Computed values

With RPBE//rev-vdW-DF2, we obtain for the reaction CH3CH* → CH3* + CH* on Si-terminated ZrSi2(021) (axes c < a < b) a reaction barrier measured from the adsorbed reactant of 2.06 eV.
Calculations on an isolated SnO2(100) slab of 6 cation planes built from the α-PbO2-like Pbcn phase (planes indexed using lattice constants 4.7, 5.7, 5.2 Å, after adsorption of 2 HF on each face of the 30 Å² cell) with LDA on r2SCAN+rVV10 geometries (remark: not checked against measurements; sensitive to the arrangement of H) yield an unsigned vacuum potential jump ΔV_vac between opposite faces of 0.00 eV.
With HSE06 hybrid DFT, we obtain for orthorhombic Pca2_1 Hf0.5Zr0.5O2 with Al and Si on 6.25% and 3.12% of the cation sites and compensating V_O on 1.56% of the O sites (0 GPa, Zr15Hf14Al2SiO63 quasirandom supercell, single configuration) (remark: not checked against measurements; the polar phase is strongly distorted) a mean optical dielectric constant of 4.42.
Calculations on a shorted capacitor of tetragonal (P4mm) PbTiO3 (001) between SrO-ended SrRuO3(001) electrodes (17 cation planes thick, ending in TiO2, cubic perovskite SrRuO3 strained to fit the film, abrupt single-domain model, with Al in place of all the outermost cations at its top interface, polarized toward the top interface, reached by spontaneous reversal from the opposite polarity, at the interface that the polarization points toward) with r2SCAN+rVV10 (remark: not checked against measurements; the film reconstructed here) yield a number of contacts per unit area between film Al and electrode O atoms of 6.6 per nm², a shortest contact distance between film Al and electrode O atoms of 1.88 Å, an average Al–O contact length (Al in the film, O in the electrode) of 1.88 Å, a number of contacts per unit area between film O and electrode Sr atoms of 26.6 per nm², a shortest contact distance between film O and electrode Sr atoms of 2.69 Å and an average O–Sr contact length (O in the film, Sr in the electrode) of 2.69 Å.
With r2SCAN ΔSCF on r2SCAN+rVV10 geometries, we obtain for a C atom (bonded to 2 H and 2 C; one of 2 alike) of intact adsorbed BuOH on Mo(110)-(2×1) with 0.5 ML of O in threefold hollow sites (adsorbate coverage of 0.89 per nm²) (remark: not checked against measurements) an initial-state part of the C 1s shift (relative to C bonded to 2 H and 2 C in gaseous BuOH, 1.52 and 1.52 Å from its heavy neighbours, after adding the adsorbate-free surface's work function) of 1.26 eV.
With ωB97M-V//ωB97X-D3(BJ), we obtain for gas-phase HCl activation by Pt(PF3)3 through oxidative addition to yield PtHCl(PF3)3 (remark: this method missed its lab check on activation energies) a 298 K activation enthalpy for the singlet channel measured from the separated-reactant asymptote of 52.5 kJ/mol.
With r2SCAN ΔSCF on r2SCAN+rVV10 geometries, we obtain for an O atom (bonded to O and Si of the surface) of adsorbed atomic O on dried non-crystalline SiO2 with strained, surface-exposed Si and free OH at an areal density of 1.4 nm⁻² (adsorbate coverage of 0.69 per nm²) (remark: its lab check passed, but had no case like this; one small patch, and a learned potential made the glass; the surface is metastable, as it has a lower form; a bond of the surface opens) an O 1s initial-state shift vs. the substrate line of 1.56 eV.
Calculations on an Ir_Al center in CuAu-I AlGaAs2 (ordered phase of the alloy) with r2SCAN meta-GGA yield a d_min(Ir–As), q = +2 of 2.38 Å, an off-center distance of the Ir dopant, charge state +2 of 0.05 Å, a d_min(Ir–As), q = +1 of 2.39 Å, an off-center distance of the Ir dopant, charge state +1 of 0.05 Å, a d_min(Ir–As), q = -2 of 2.40 Å and an off-center distance of the Ir dopant, charge state -2 of 0.16 Å.
With r2SCAN meta-GGA, we obtain for Ta segregated to the coincidence interface between Ru(0001) and Si-terminated 3C-SiC(111) (1 solute per 0.76 nm², 4:3 surface unit cell match, twist angle 30°, SiC strain 1.4% and 1.4%) (remark: this method missed its lab check; an idealized interface, with no sites tried inside the SiC; a lower, rearranged form on a fracture surface isn't counted; includes a transfer of charge that parted faces wouldn't have) an effect of solute on work of separation, per solute atom, Rice-Wang (positive = cohesion-enhancing, negative = embrittling), SiC-side fracture surface carrying the solute of 3.04 eV and a change in interfacial work of separation ΔW_sep per area, solute on the SiC side after fracture of 0.64 J/m^2.
With rev-vdW-DF2, we obtain for a single Ir-for-Sc substitution 0.2 Å under the mixed Al–Sc termination of Al3Sc(111) (remark: this method missed its lab check on pure metals) a substitutional formation energy E_form (Ir supplied by solid iridium, Sc removed to solid scandium) of 0.38 eV and a segregation energy relative to the equivalent site 4.9 Å below the surface (negative if this site is favored) of -1.01 eV.
With r2SCAN-D4//ωB97X-D3(BJ), we obtain for the gas-phase dissociative electron attachment e⁻ + WO2(OEt)2 → WO2(OEt) + OEt⁻ (remark: not checked against measurements) a thermochemical threshold Eth(0 K) of 3.04 eV.
With LAK on r2SCAN geometries, we obtain for an O atom (bonded to 3 In and 1 Zn at 2.08 to 2.27 Å) in amorphous In-Ga-Zn-O (In:Ga:Zn = 5:1:6) (defect-free quenched configuration #3) (remark: such values missed their lab check; a learned potential made the glass) a C_Q (e²qQ/h) of ¹⁷O of 1.79 MHz.